Simulation summary

With r²SCAN+rVV10, we obtain for CoPb (C2/m) an electronic DOS in a window of about ±0.2 eV centered on the Fermi energy of 0.708 states/eV per atom. With r2SCAN meta-GGA, we obtain for As2Cu2MgSr (P-3m1) a density of 5.636 g/cm^3, an average nearest-neighbor distance of 2.614 Å, an a of 4.170 Å, a lattice constant c of 7.607 Å and an average Mg-site bond length (12 nearest neighbors) of 2.870 Å. With r2SCAN meta-GGA, we obtain for Mn3Nb2Ta (I4/mmm) a V/N of 14.2 Å³/atom. With rSCAN, we obtain for CrPbRh2 (I4/mmm) (at the lattice parameters of CrRh2Sn) a magnetic moment per atom of 0.00 μB per atom. With HSE06 hybrid DFT, we obtain for BiCs6SbTe6 (R3m) a calculated VBM–CBM gap of 1.71 eV. With DFT (PBEsol), we obtain for Cu4Ta3 (I4/mmm) an electronic DOS in a window of about ±0.2 eV centered on the Fermi energy of 0.713 states/eV per atom. With HSE06 hybrid DFT, we obtain for Au6LuY (Pmm2) (uniaxial strain ε = +1.5% along [001]) a calculated VBM–CBM gap of 0.00 eV. With r2SCAN meta-GGA, we obtain for Be2Cd3STe4 (Cm) a Voigt–Reuss–Hill shear modulus of 21.89 GPa, an isotropic Young's modulus in the Voigt–Reuss–Hill (VRH) scheme of 57.14 GPa, a polycrystalline Poisson's ratio ν (Hill average) of 0.305, an aggregate compressional wave velocity V_P of 3.804 km/s and a transverse elastic wave velocity in the polycrystal of 2.014 km/s. With r2SCAN meta-GGA, we obtain for GaHf4N2Zn (P-6m2) (uniaxial strain ε = +1% along [11-20]) a calculated VBM–CBM gap of 0.00 eV. With DD-r²SCANH, we obtain for Mg3O6Sn2Zn (P4mm) (external pressure of 1.5 GPa) a calculated minimum vertical band gap of 3.360 eV. With r2SCAN meta-GGA, we obtain for Rh5Co (P-3m1) (+0.5% biaxial strain in the (0001) plane) a magnetic moment per atom of 0.46 μB per atom. Calculations on Ag3As2Na3 (R-3m) (+3.6% [1-100] uniaxial strain, lateral dimensions fixed) with r2SCAN meta-GGA yield a calculated VBM–CBM gap of 0.55 eV.